According to HSE06+D3(BJ), AsOBr (P4/nmm) has a calculated smallest direct gap of 2.650 eV and a hole mass (harmonic mean over directions) of 0.577 m_e. According to rVV10, LuAt3 (Cmcm) (in the unit cell of LaAt3) has a calculated band gap of 1.11 eV. According to DFT-PBEsol, Th2NPO (P3m1) has a formation energy of -2.36 eV per atom. At the HISS level, FrRb2TaO4 (I-42m) shows a calculated band gap of 5.54 eV. At the hybrid DFT (HSE06) level, Mg2RuGa3 (R-3m) shows a density of states within about 0.2 eV of the Fermi level of 0.277 states/eV per atom. At the hybrid DFT (HSE06) level, manganese metastannate (MnSnO3) (R-3) (in the unit cell of MgSnO3) shows a largest spin moment on one atom of 4.345 μB. According to rVV10, CdI2-type germanium diiodide has a lowest optical phonon at the zone centre (negative if imaginary) of 62.16 cm⁻¹. According to hybrid DFT (HSE06), LaCuP (P63/mmc) (remark: doubtful: it includes the strain energy of another functional's geometry) has a formation energy of -1.13 eV per atom. At the MACE-MPA-0 (machine-learned potential) level, HfZrCo2Zn (Imm2) ([010] axis strained by +2.25%, remaining dimensions unchanged) shows an energy relative to the unstrained cell of 5.381 meV/atom and a uniaxial stress, positive in tension of 4.743 GPa. According to DFT (r2SCAN), ZrVCu (Imma) (remark: doubtful: a missing or small moment may come from starting with too little spin, or none) has a formation energy of 0.00 eV per atom. At the HISS level, Ti3Mo5 (P-4m2) shows a density of states within about 0.2 eV of the Fermi level of 0.874 states/eV per atom. According to r2SCAN+D3(BJ), aluminium arsenate (AlAsO4) (I-4) has a calculated smallest direct gap of 5.343 eV. At the MACE-MPA-0 (machine-learned potential) level, In4Se3S2 (C2/m) (remark: without LO-TO splitting) shows a highest zone-center phonon frequency of 227 cm⁻¹. At the DFT (r2SCAN) level, RuAu (P-3m1) shows a density of 15.81 g/cm³, a mean distance to the nearest neighbour of 2.651 Å, a lattice constant a of 2.779 Å, a lattice constant c of 9.359 Å and a mean distance from the Ru site to its 12 nearest neighbours of 2.744 Å. According to r2SCAN+D3(BJ), MgCd2AsClI2 (Pm) (remark: doubtful: it includes the strain energy of another functional's geometry) has a formation energy of -0.93 eV per atom. According to PBEsol+U, SrFeOsO6 (P312) has a net magnetic moment of 0.43 μB per atom. At the DFT-PBEsol level, TeS (P1) (-1% equibiaxial strain in (001)) shows a volume of 25.8 Å³ per atom. At the DFT (r2SCAN) level, Cs4Ca2Te3S (Cm) shows a calculated band gap of 2.74 eV. According to DFT-PBEsol, Al3InSi2S2 (C2) has a mean electron effective mass of 0.41 electron masses. At the HLE17 level, MgZnHg2O4 (P-1) shows a hole mass (harmonic mean over directions) of 1.500 m_e. At the DFT-PBEsol level, Mg2Cd3SeS4 (Cm) shows a static dielectric constant of 8.5. At the DFT (r2SCAN) level, Ba2Lu2O5 (P4/mmm) (-1.5% equibiaxial strain in (001)) (remark: without LO-TO splitting) shows a highest zone-center phonon frequency of 712 cm⁻¹. At the DFT (r2SCAN) level, B5N4Sb (Imm2) shows a density of 4.767 g/cm³, a mean distance to the nearest neighbour of 1.684 Å, a lattice constant b of 15.98 Å, a lattice constant c of 3.832 Å and a mean distance from the Sb site to its 4 nearest neighbours of 2.326 Å. At the rVV10 level, ZrTi2SSe5 (Cm) shows a volume of 23.3 Å³ per atom. According to rev-vdW-DF2, ScPtPd2 (P4/mmm) has a density of states within about 0.2 eV of the Fermi level of 0.759 states/eV per atom and a mean Fermi velocity of 3.576 10⁵ m/s. At the DFT (r2SCAN) level, Ca8SnGeP2 (I4/mmm) (external pressure of 1 GPa) shows a change in volume of -2.286 %. According to EAM (force field), MoSi2-type Ti2Pd (I4/mmm) (-2.25% uniaxial strain along [100]) (remark: without LO-TO splitting) has a highest zone-center phonon frequency of 252 cm⁻¹. At the hybrid DFT (HSE06) level, Ti2BTe (R-3m) shows a density of states within about 0.2 eV of the Fermi level of 0.452 states/eV per atom and a mean Fermi velocity of 4.715 10⁵ m/s. According to DFT-PBEsol, Rb2GeAs2 (Ibam) has a volume of 32.9 Å³ per atom. At the DFT-PBEsol level, BaAsBS4 (C2/m) shows a hole mass (harmonic mean over directions) of 1.264 m_e, a shear modulus (Hill average) of 8.39 GPa, a Young's modulus (Hill average) of 22.65 GPa, a Poisson's ratio (Hill average) of 0.349 and a longitudinal speed of sound in a polycrystal of 3.259 km/s. At the DFT (LDA) level, NbIr3 (Pm-3m) shows a density of states within about 0.2 eV of the Fermi level of 0.390 states/eV per atom and a mean Fermi velocity of 6.276 10⁵ m/s. According to hybrid DFT (HSE06), Ru3Al2Si (Cmmm) has a lowest optical phonon at the zone centre (negative if imaginary) of 123.4 cm⁻¹.